We ran DFT (LDA) on Mo4SeTe7 (space group Pm) (+1.5% biaxial strain in the (001) plane) and found that its calculated band gap is 0.55 eV.